Computed values

Calculations on an In-for-Al substitution in ordered AlSb0.5As0.5 (space group P-4m2) (ordered alloy) with HSE06 yield a minimum In–As interatomic distance in charge state 0 of 2.64 Å and an In off-site displacement, q = 0 of 0.01 Å.